Calculated properties

H-covered Si(001)-(2×1) with unrebonded SB step edges, apart from the reacting sites, reaction SnH4(g) → SnH3* + H* (dissociative adsorption) at two neighbouring atoms of a step's edge (bare Si and bare Si), 4.73 nm² simulation cell / r²SCAN+rVV10 / interatomic distance of the newly created Sn-Si bond in the reaction product 2.60 Å / interatomic distance of the newly created H-Si bond in the reaction product 1.50 Å